First-principles data

hexagonal CuAuBa2As2 (P-6m2), at 6 gigapascals; DFT (r2SCAN); volumetric strain: -8.434 %
hexagonal Hf6GeAs2 (P-62m), ordered, space group P-62m, 42% unlike pairs; PET-MAD-S 1.6 (machine-learned potential); bulk modulus B: 132 GPa
ReSnTeS2Se (Cm), +3% biaxial strain in the (010) plane; hybrid DFT (HSE06); calculated energy gap: 0.00 eV
monoclinic FeLa2MgO6 (C2/m), at 6 gigapascals; DFT (r2SCAN); largest local magnetic moment (spin contribution): 1.751 μB
orthorhombic Ag3SiTe4 (Pmn21); DFT (r2SCAN); average volume per atom: 30.4 Å^3/atom
monoclinic Sc3LaAs4Se4 (Pm); DFT-PBEsol; formation enthalpy: -1.31 eV per atom
tetragonal Al2CoIr (P4/mmm), under biaxial strain of +3% in the (001) plane, other dimensions fixed; DFT-PBEsol; calculated energy gap: 0.00 eV
hexagonal CoV3N2 (P63/mmc); SevenNet-0 (machine-learned potential); lowest Γ-point phonon frequency excluding acoustic modes (imaginary reported as negative): -76.40 cm⁻¹